| Crystal | Symmetry | Functional | Remark | Formation energy from the elements [eV per atom] |
|---|---|---|---|---|
| Sn2NbHfS4Se4 | P-1 | MS-B86bl | doubtful: it includes the strain energy of another functional's geometry | -0.64 |